| formula | system | method | dNN(La–Sb) at q = 0 [angstrom] | distance of the La atom from the lattice site, charge 0 [angstrom] |
|---|---|---|---|---|
| Al1 Sb1 | La at the Al position | HSE06 | 2.98 | 1.48 |